| Formula | Symmetry | System | Method | Remark | Result |
|---|---|---|---|---|---|
| (10-10)-oriented AlN whose outermost Al atoms each carry one NH2 and whose outermost N atoms each carry one H | - | O atom (bonded to Mo; accepting an H bond from N; one of 2 alike) of intact adsorbed MoO2Cl2, adsorption density 1.08 nm⁻² | HSE06 ΔSCF on r2SCAN+rVV10 geometries | its lab check passed, but had no case like this; less sure, as electrons probably drifted into a level that the hole pulls down | binding energy E_b of the oxygen 1s level with respect to the vacuum level of the surface without adsorbates (calibrated to one measured line) 534.75 eV |
| an N vacancy near the interface of SiO2 on Si3N4 (model 2) | - | 2.2 Å into the amorphous Si3N4 from interface 2, at a site bonded to 3 Si | r²SCAN | one site in one model; a metastable level in HSE06; the same calculation in HSE06 missed its lab check | (+1/0) charge transition level above the VBM of amorphous Si3N4 2.34 eV; (0/-1) charge transition level above the VBM of amorphous Si3N4 2.04 eV |
| cubic gallium antimonide | - | Va_Ga, most stable geometry for each charge state | DD-r2SCAN | the spin is unsure; not checked against measurements | relaxation volume at charge -1, Fermi level at the top of the valence band -21.6 Å^3; trace of the relaxation volume tensor for q = -1, E_F at the CBM -44.8 Å^3; linear strain dependence of the formation energy under in-plane biaxial tension on (001), defect charge -1, Fermi level pinned at the valence band edge 85 meV/%; lowest slope of formation energy vs. tensile strain among defect orientations, uniaxial stress along [110], charge -1, Fermi level at the valence band maximum 18 meV/%; strain coefficient of the formation energy (tension positive) for uniaxial loading along [110] with free lateral relaxation, most positive over orientations, charge -1, Fermi level at E_V 65 meV/% |
| amorphous InGaO_x (In/Ga = 1/2) | - | O atom (neighbours Ga at 1.88 Å (which has 5 O), Ga at 1.92 Å (5 O), In at 2.06 Å (5 O)), defect-free quenched configuration #8, spectral broadening 1 eV, measured ZnO peak used as the energy calibration standard | r2SCAN with a full core hole | such values missed their lab check; a learned potential made the glass | rising-edge energy at 0.25 Mb in the O K-edge absorption spectrum 532.36 eV; normalized first moment of the O K-edge XAS spectrum over 528–548 eV 539.07 eV; 1st peak energy in O K-XANES (of 3 peaks) 534.5 eV; O K-edge NEXAFS peak energy (2nd peak out of 3) 537.2 eV; energy of the 3rd of 3 absorption maxima at the oxygen K edge 540.6 eV |
| freestanding Hf0.5Zr0.5O2 membrane with (100) faces and 6 cation layers, derived from the antipolar orthorhombic Pbca polymorph | - | cations ordered in alternating Hf and Zr planes, 3 H2O added to each face of the 27 Å² surface cell, Miller indices for a 10.0 × 5.2 × 5.1 Å cell | one-shot HSE06 on r2SCAN+rVV10 orbitals and geometries | not checked against measurements; some molecules are loosely bound and turn easily; sensitive to the arrangement of H; the k-mesh can miss a band edge | electron affinity from the bulk CBM, averaged over both surfaces 1.56 eV |
| cluster of 5 Re atoms on Mo(110) | - | energetically preferred 3D or upright adsorption geometry | r2SCAN+rVV10 | - | shortest Re-Re distance in the cluster 2.46 Å; distance to the nearest surface Mo atom 2.50 Å; overall charge state of the cluster from Bader charge analysis -1.07 e; net spin magnetisation of the cluster by Hirshfeld partitioning 0.0 μ_B; cluster adhesion energy referenced to the unrelaxed gas-phase cluster in its supported shape (positive means bound) 17.71 eV |
| bilayer of α-In2Se3-type In2Te3 (fourfold side up) on α-In2Se3-type In2Te3 (fourfold side down) in AbBcA BcAaB stacking | - | stacking listed bottom to top, anions in uppercase | rev-vdW-DF2 with spin-orbit coupling | not checked against measurements; a layer's own planes slip at some shifts, so it may keep its form only by symmetry | vacuum-aligned VBM at Γ (upper-side vacuum) -4.620 eV; VBM weight on layer 1 from the bottom 50 %; VBM weight on layer 2 from the bottom 50 %; E_CBM(Γ) − E_vac (top side) -4.374 eV; CBM weight on layer 1 from the bottom 50 %; CBM weight on layer 2 from the bottom 50 % |
| amorphous InZnO_x (In/Zn = 5/1) | - | O atom (bonded to 3 In at 2.09 to 2.15 Å), defect-free quenched configuration #4 | HSE06 on r2SCAN geometries | such values missed their lab check; a learned potential made the glass | ¹⁷O C_Q 5.66 MHz |
| bare CoSi2(111), ending in a Si-Co-Si trilayer | - | surface Si atom (bonded to 3 Co and 3 Si, and to Br of the adsorbate; 0.1 Å below the adsorbate-free surface's top heavy atom; one of 2 alike) beside reacted SiBr4 (split into Br2Si (on Co and Si) and 2 × Br (on Co and Si)), coverage 0.91 per nm² | r2SCAN+rVV10 | other products may be lower | minimum Si–Co bond length 2.21 Å; distance from Si to its farthest bonded Co neighbor 2.34 Å; shortest Si–Si bond 2.56 Å; Si-Si bond length (max) 2.61 Å; bond length between surface Si and adsorbate Br 2.35 Å |
| the reaction Al(CH3)* → Al* + CH3* on Al/Cu-terminated θ-CuAl2(101) | - | - | r2SCAN+rVV10//rev-vdW-DF2 | this method puts whole depositions too far uphill | reaction energy with each species adsorbed separately -0.01 eV |
| zinc-blende GaAs | F-43m | S on As's site next to interstitial H, charge +1, spin 1/2, about C3v symmetry, nucleus: As with 4 Ga at 2.44 to 2.45 Å, 8.52 Å from the atom with the most spin, mean of 3 alike | DD-PBE0 on HSE06 geometries | this charge is never the stable one; the isotropic part lacks core polarization | ⁷⁵As isotropic hyperfine coupling constant a_iso 22.9 MHz; ⁷⁵As dipolar hyperfine coupling A_dip (A∥ = A_iso + 2A_dip) 4.99 MHz |
| gas-phase reaction MoCl5(NCMe) → MoCl5 + MeCN | - | NCMe: acetonitrile | a collision-limit estimate on r2SCAN-D4//PBE0-D3(BJ) | not checked against measurements | upper bound on log10(k∞/s⁻¹) at 200 °C 10.3; upper bound on log10(k∞/s⁻¹) at 300 °C 11.6; upper bound on log10(k∞/s⁻¹) at 400 °C 12.4 |